With r2SCAN, we obtain for In1 S4 Sc2 in C2 a ΔEf of -1.71 eV atom⁻¹.